According to HSE06 hybrid DFT, a sheet of triclinic Hf4TiSnS12 [P-1] (1 monolayer) has an electron affinity (EA) of 5.55 eV. At the r2SCAN meta-GGA level, a substitutional Ta impurity at the Nb site (Ta_{Nb}) in Nb2CP MAX phase (1 in every 16 substituted) shows a substitution energy E_sub of 0.12 eV. According to r2SCAN meta-GGA, a (10-11) slab of tellurium-I (thickness t = 19.2 Å) (remark: doubtful: it includes the strain energy of another functional's geometry) has a γ_surf of 0.28 J/m2. At the DFT (PBE) level, a neutral H interstitial (H_{i}) in orthorhombic PtPdNi2 [Pmmm] (calculated in a cell of 32 atoms) shows a displacement d_max of the most displaced host atom of 0.059 Å. According to PBEsol+D3(BJ), cubic indium oxide (remark: doubtful: it includes the strain energy of another functional's geometry) has a formation enthalpy of -1.74 eV atom⁻¹. As measured, it has a formation enthalpy of -926 kJ/mol (bixbyite). At the PBE0@PBE level, a sheet of Sb2Te3 [Pnma] (1 layer) shows an electron affinity (EA) of 3.54 eV. At the DFT (PBE) level, a (110) slab of thortveitite-type indium disilicate (thickness t = 15.7 Å) shows a calculated E_g^dir of 2.365 eV. According to DFT-LDA, the (11-20) surface of HfTiTaN3 [P3m1] (6.1 Å film) has a γ_surf of 3.03 J/m2.